Q: What does PET-OMat-S (machine-learned potential) give for defect chalcopyrite CdAl2Se4 (space group I-4)?
A: The enthalpy of formation is -0.8 eV per atom.

Task: estimate the PET-OMAD-S+D3(BJ) (machine-learned potential) result for Bi4SSeTe4 (space group Pm).
Answer: enthalpy of formation -0.3 eV per atom